First-principles data

According to RPBE//rev-vdW-DF2, the reaction MoBr4* → MoBr3* + Br* on Mo(110) precovered with 5.3 Br per nm² (1.12 nm² cell) (remark: the barrier may be too high, as the path starts above the reactants' lowest state; no saddle, and the path may rise further) has an energy of the proposed path's top relative to the gas-phase reactant of -0.17 eV.